Simulation summary

cubic PtIn₆Ga₂O₈ in Fm3̄m (at 600 K) was studied in DFT (r2SCAN), where its lattice thermal conductivity equals 5.3 W/(m·K), its phonon thermal conductivity of the isotopically pure crystal equals 5.3 W/(m·K), its lattice thermal conductivity at a grain size of 100 nm equals 3.2 W/(m·K), its lattice contribution to the thermal diffusivity equals 2.0 mm²/s, its volumetric specific heat at constant volume equals 2.66 MJ/(m³ K) and its anharmonic linewidth/frequency (heat-capacity-weighted, %) equals 4.6.

CoBO3 in R-3c (at 600 K) was studied in r²SCAN+U, where its lattice thermal conductivity equals 29 W/(m·K), its phonon thermal conductivity of the isotopically pure crystal equals 30 W/(m·K), its lattice thermal conductivity at a grain size of 100 nm equals 19 W/(m·K), its lattice contribution to the thermal diffusivity equals 6.8 mm²/s, its volumetric specific heat at constant volume equals 4.35 MJ/(m³ K) and its anharmonic linewidth/frequency (heat-capacity-weighted, %) equals 1.1.

trigonal YAlWO₆ in P3̄1c (at 300 K) was studied in DFT (r2SCAN), where its lattice thermal conductivity equals 6.7 W/(m·K), its phonon thermal conductivity of the isotopically pure crystal equals 6.7 W/(m·K), its lattice thermal conductivity at a grain size of 100 nm equals 4.5 W/(m·K), its lattice contribution to the thermal diffusivity equals 2.6 mm²/s, its volumetric specific heat at constant volume equals 2.55 MJ/(m³ K) and its anharmonic linewidth/frequency (heat-capacity-weighted, %) equals 2.0.

tetragonal Sr₃Fe₂O₄Cl₂ in I4/mmm (at 600 K) was studied in r²SCAN+U, where its lattice contribution to the thermal conductivity parallel to a equals 2.4 W/(m·K), its κ_ph ∥ b equals 2.4 W/(m·K) and its lattice thermal conductivity along the c axis equals 0.72 W/(m·K).

barium tetragermanate-type BaSi₄O₉ in P321 (at 300 K) was studied in DFT (r2SCAN), where its lattice thermal conductivity equals 6.4 W/(m·K), its phonon thermal conductivity of the isotopically pure crystal equals 6.4 W/(m·K), its lattice thermal conductivity at a grain size of 100 nm equals 4.6 W/(m·K), its lattice contribution to the thermal diffusivity equals 2.9 mm²/s, its volumetric specific heat at constant volume equals 2.18 MJ/(m³ K) and its anharmonic linewidth/frequency (heat-capacity-weighted, %) equals 0.80.

orthorhombic CoCr₂SeS₃ in Imm2 (at 600 K) was studied in DFT (r2SCAN), where its lattice contribution to the thermal conductivity parallel to a equals 8.2 W/(m·K), its κ_ph ∥ b equals 8.3 W/(m·K) and its lattice thermal conductivity along the c axis equals 7.6 W/(m·K).

Within r²SCAN+rVV10, Cs2PdI2Br4 in I4/mmm (at 300 K) is found to have a lattice contribution to the thermal conductivity parallel to a of 0.45 W/(m·K), a κ_ph ∥ b of 0.45 W/(m·K) and a lattice thermal conductivity along the c axis of 0.48 W/(m·K).

orthorhombic Ba₂GeO₄ in Pnma (at 300 K) was studied in DFT (r2SCAN), where its lattice contribution to the thermal conductivity parallel to a equals 1.3 W/(m·K), its κ_ph ∥ b equals 1.8 W/(m·K) and its lattice thermal conductivity along the c axis equals 1.8 W/(m·K).

CuBS2 in I-42d (at 600 K) was studied in DFT (r2SCAN), where its lattice thermal conductivity equals 5.1 W/(m·K), its phonon thermal conductivity of the isotopically pure crystal equals 5.2 W/(m·K), its lattice thermal conductivity at a grain size of 100 nm equals 3.0 W/(m·K), its lattice contribution to the thermal diffusivity equals 1.9 mm²/s, its volumetric specific heat at constant volume equals 2.75 MJ/(m³ K) and its anharmonic linewidth/frequency (heat-capacity-weighted, %) equals 3.4.

Within r²SCAN+rVV10, tetragonal CuAuAl₂Te₄ in I4̄ (at 300 K) is found to have a lattice contribution to the thermal conductivity parallel to a of 1.5 W/(m·K), a κ_ph ∥ b of 1.5 W/(m·K) and a lattice thermal conductivity along the c axis of 1.1 W/(m·K).

Within DFT (r2SCAN), orthorhombic TlF₃ in Pnma (at 300 K) is found to have a lattice contribution to the thermal conductivity parallel to a of 3.0 W/(m·K), a κ_ph ∥ b of 2.0 W/(m·K) and a lattice thermal conductivity along the c axis of 2.0 W/(m·K).

Within DFT (r2SCAN), tetragonal RbLaMo₂O₈ in P4/nnc (at 600 K) is found to have a lattice thermal conductivity of 1.1 W/(m·K), a phonon thermal conductivity of the isotopically pure crystal of 1.1 W/(m·K), a lattice thermal conductivity at a grain size of 100 nm of 1.1 W/(m·K), a lattice contribution to the thermal diffusivity of 0.49 mm²/s, a volumetric specific heat at constant volume of 2.31 MJ/(m³ K) and an anharmonic linewidth/frequency (heat-capacity-weighted, %) of 6.1.

Within r²SCAN+rVV10, monoclinic InAlTe₃ in Cc (at 600 K) is found to have a lattice contribution to the thermal conductivity parallel to a of 1.2 W/(m·K), a κ_ph ∥ b of 0.88 W/(m·K) and a lattice thermal conductivity along the c axis of 1.3 W/(m·K).

Within DFT (r2SCAN), orthorhombic NiAlS₂ in I2₁2₁2₁ (at 600 K) is found to have a lattice contribution to the thermal conductivity parallel to a of 2.1 W/(m·K), a κ_ph ∥ b of 1.7 W/(m·K) and a lattice thermal conductivity along the c axis of 1.8 W/(m·K).

Within DFT (r2SCAN), Gd3BiO7 in Cmcm (at 300 K) is found to have a lattice thermal conductivity of 2.2 W/(m·K), a phonon thermal conductivity of the isotopically pure crystal of 2.2 W/(m·K), a lattice thermal conductivity at a grain size of 100 nm of 1.7 W/(m·K), a lattice contribution to the thermal diffusivity of 0.93 mm²/s, a volumetric specific heat at constant volume of 2.37 MJ/(m³ K) and an anharmonic linewidth/frequency (heat-capacity-weighted, %) of 6.0.

monoclinic Cu₂NiO₂ in C2/c (at 300 K) was studied in r²SCAN+U, where its lattice contribution to the thermal conductivity parallel to a equals 4.5 W/(m·K), its κ_ph ∥ b equals 3.2 W/(m·K) and its lattice thermal conductivity along the c axis equals 6.7 W/(m·K).